DFT results

## BaCdScF7 [#63]
DFT (r2SCAN) results
volume: 13.8 Å³/atom